DFT results

1. carbon-doped oxide (SiCOH) with one CH3 for every three Si (amorphous Si30C10O55H30 model), one He atom, bottleneck of one cell, ring atoms: 9 Si and 9 O, center to nearest atom of unperturbed glass: 2.13 Å, shortest contact: 2.21 Å for He–H: r²SCAN+rVV10 (remark: the glass is a bond-switching model; the top is approximate, as no saddle converged) hop length d over the migration barrier 5.1 Å, maximum net displacement of a glass atom in the jump over the barrier 0.1 Å, migration energy Em for that individual jump from its shallower side, computed with coarser settings 0.06 eV, saddle-point energy of that single hop relative to its lower-energy endpoint (lower-precision settings) 0.08 eV
2. H-passivated Si(110) with a single H bonded to every outermost Si atom, reaction Si-H* + SnCl4 → Si-SnCl3* + HCl, simulation cell cross-section 1.25 nm²: optB88-vdW//r²SCAN+rVV10 (remark: r2SCAN+rVV10 missed its lab check on barriers) activation energy from the adsorbed state 1.76 eV, transition-state level, with the zero of energy at the separated reactants 1.29 eV